When a neutral vacancy on the Cu sublattice (V_{Cu}) in monoclinic InCuSrSe3 (space group P2_1/m, no. 11) (pure-element reservoirs, 24-atom supercell) is calculated with r²SCAN+D3(BJ), the E_form is 0.5 eV.
We ran DFT-r2SCAN on substitutional Cl on the Se site (Cl_{Se}) in tetragonal Zn3Se2Te (space group I-4m2, no. 119) (substituted fraction x = 1/10) and found that its lattice constant a is 4.151 Å, its unit cell dimension c is 17.41 Å, its average distance from the dopant site to its 4 nearest neighbors is 2.639 Å and its ΔV/V (per-atom volumes) is 1.605 %.
When a neutral Si-on-Pt antisite defect (Si_{Pt}) in cubic PtCoSi (space group F-43m, no. 216) (24-atom supercell) is calculated with DFT-r2SCAN, the mean outward relaxation of the nearest neighbours around the defect is 0.055 Å and the largest atomic shift in the host crystal is 0.101 Å.
We ran DFT-PBEsol on substitutional Se on the I site (Se_{I}) in rhombohedral AuSr4N2I (space group R-3m, no. 166) (substituted fraction x = 1/4) and found that its substitution energy E_sub is 1.2 eV.
We ran DFT-HSE06 on the tetragonal Pt7MnGe2(100) surface (space group I4/mmm, no. 139) (5.9 Å thick layer) (remark: doubtful: it includes the strain energy of another functional's geometry) and found that its surface formation energy is 1.7 J m⁻².
When substitutional Cd on the Cu site (Cd_{Cu}) in khatyrkite (CuAl2) (Cd doping level: 25%) is calculated with LDA (VWN), the density of electronic states g(E) within roughly 0.4 eV on either side of the Fermi level is 0.310 states/eV per atom.
When Se substituting for S (site 2 of 2) in HfZr3S6 (space group C2/m) (1 in 18) is calculated with DFT-PBEsol, the substitution energy E_sub is 0.5 eV.
We ran r²SCAN-L on monoclinic AuIr2La2 (space group P2/m, no. 10) (remark: doubtful: the cell isn't fully relaxed) and found that its V/N is 24 A^3/atom.
We ran DFT-r2SCAN on substitutional B on the Te site (B_{Te}) (12-fold site) in keithconnite (Pd20Te7) (substituted fraction x = 1/7) and found that its average distance from the dopant site to its 12 nearest neighbors is 2.934 Å and its ΔV/V (per-atom volumes) is -2.317 %.
We ran PET-OMat-S (machine-learned potential) on tetragonal ZnAgMn (space group P4/nmm, no. 129) and found that its V/N is 15 A^3/atom.
We ran DFT-PBEsol on a neutral Cs vacancy in CsK2Br3 (space group P-3m1) (24-atom cell) and found that its total spin magnetic moment of the cell is 0.934 μ_B and its largest on-site spin moment is 0.102 μ_B.
When Zr substituting for Ta (site 3 of 3) in Ta3TiVC5 (space group R3m) (1 in 12) is calculated with PET-OMAD-S (machine-learned potential), the substitution energy E_sub is -0.5 eV.
We ran DFT (LDA) on Pb substituting for Mg in CaMgP (space group I4/mmm) (1 in 10) (remark: doubtful: it includes the strain energy of another functional's geometry) and found that its substitution energy E_sub is 1.3 eV.
When the (11-20) surface of Al2B2P3As (space group P3m1) (3.5 Å film) is calculated with DFT-r2SCAN, the E_vac − E_VBM is 5.6 eV.
We ran RS-DDH on monoclinic NbLaBa2O6 (space group C2/m, no. 12) and found that its calculated largest energy gap near the Fermi level is 5.123 eV and its calculated ε(lowest unoccupied) − ε(highest occupied) is 5.123 eV.
We ran DFT-r2SCAN on triclinic Al4AgCu5Co4 (space group P-1, no. 2) (remark: doubtful: the cell and its end members may not have kept one structure) and found that its alloy formation enthalpy from the C2/m parent compounds Co2Ag3Al2 and Co2Cu3Al2 is 13.16 meV/atom.
We ran DFT-r2SCAN on a neutral vacancy on the Pt sublattice (V_{Pt}) (site 2 of 5) in tetragonal Pt12Mn3Hf (space group P4/mmm, no. 123) (32-atom supercell) and found that its density of electronic states g(E) within roughly 0.4 eV on either side of the Fermi level is 0.670 states/eV per atom, its spin polarization near EF is 10.88 % and its largest on-site spin moment is 4.211 μ_B.
When substitutional La on the Sr site (La_{Sr}) (site 3 of 3) in tetragonal Au4Sr5Ge (space group P4/mmm, no. 123) (substituted fraction x = 1/20) is calculated with DFT-r2SCAN (remark: doubtful), the substitution energy E_sub is -0.4 eV.
We ran r²SCAN+D4+SOC on the rhombohedral zinc monoselenide(11-20) surface (space group R3m, no. 160) (6.0 Å thick layer) (remark: doubtful: it includes the strain energy of another functional's geometry) and found that its surface formation energy is 0.5 J m⁻². Measurements on ZnSe (F-43m) find a surface energy of 0.6 J/m² ((110) face, fracture energy, fracture experiments).
We ran DFT-PBEsol on the (100) surface of BaSrZnP2 (space group Cmc21) (6.4 Å film) and found that its CBM depth below vacuum is 2.6 eV.
When monoclinic In2AlCu3Se6 (space group C2, no. 5) is calculated with r²SCAN+D3(BJ) (remark: doubtful), the static dielectric constant ε0 is 12.
When substitutional Se on the Sb site (Se_{Sb}) (next to 1 Ga and 3 In) in trigonal Ga2InAsSb2 (space group P3m1, no. 156) (substituted fraction x = 1/8) is calculated with DFT-r2SCAN, the density of electronic states g(E) within roughly 0.4 eV on either side of the Fermi level is 0.147 states/eV per atom.
When Cs substituting for Ba (next to 12 Ag and 6 Au) in Ba2Au5Ag5 (space group Pmmm) (1 in 4) is calculated with r²SCAN+SOC, the density of electronic states g(E) within roughly 0.4 eV on either side of the Fermi level is 0.345 states/eV per atom.
When substitutional Ga on the Al site (Ga_{Al}) (site 1 of 2) in rhombohedral Al2InBP4 (space group R3m, no. 160) (substituted fraction x = 1/8) is calculated with PET-OMat-S (machine-learned potential), the substitution energy E_sub is 0.4 eV.
We ran DFT-r2SCAN on a neutral B interstitial defect (B_{i}) in tetragonal TaZrSi (space group P4/nmm, no. 129) (24-atom supercell) and found that its largest atomic shift in the host crystal is 0.304 Å.
We ran rVV10 on a neutral H interstitial defect (H_{i}) in r-boron nitride (B-rich case, periodic cell with 64 atoms) and found that its E_form is 3.2 eV.
When a neutral S vacancy in UAsS (space group I4/mmm) (30-atom cell) is calculated with rVV10 (remark: doubtful), the total spin magnetic moment of the cell is 22.14 μ_B.
We ran DFT (LDA) on monoclinic Ga3In3Se4Te2 (space group Cm, no. 8) and found that its calculated lowest direct bandgap is 0.388 eV.
When the rhombohedral ordered Mg0.4Zn0.6Se0.4Te0.6(11-20) surface (space group R3m, no. 160) (8.5 Å thick layer) is calculated with DFT-r2SCAN, the calculated lowest direct bandgap is 2.378 eV.
When Y3Cu2Al (space group P4/mmm) is calculated with DFT-r2SCAN, the V/N is 22 A^3/atom.
When substitutional Fe on the Ta site (Fe_{Ta}) in thoreaulite (SnTa2O6) (substituted fraction x = 1/8) is calculated with DFT-HSE06 (remark: doubtful: differences from other cells or methods may come from unequal k-meshes, smearings or other settings), the largest on-site spin moment is 1.791 μ_B.
We ran SOGGA on the monoclinic Ni3Fe2Mn(100) surface (space group C2/m, no. 12) (11.1 Å thick layer) and found that its net spin moment is 1.8 μ_B/atom.